DFT results

the reaction NHN* → N2* + H* on Ir(100) / r²SCAN+rVV10//rev-vdW-DF2 (remark: the same calculation in rev-vdW-DF2 missed its lab check) / activation barrier relative to the adsorbed reactant: 0.98 eV
SiH$_{4}$* dissociation into SiH$_{3}$* and H* on the Si-terminated (112) surface of tetragonal WSi$_{2}$ with 6.4 preadsorbed Br atoms per nm², lateral cell area: 1.24 nm² / RPBE//rev-vdW-DF2 (remark: the surface itself rearranges; the layer has a lower arrangement that the search missed; the reactant is unbound in this method, so this means little) / activation barrier relative to the adsorbed reactant: 1.28 eV